{"compound": "Mo2Ti", "space_group": "#69", "system": "ε_[010] = -1%, uniaxial", "method": "EAM (force field)", "energy relative to the unstrained cell [meV/atom]": 1.304, "uniaxial stress, positive in tension [GPa]": -2.577}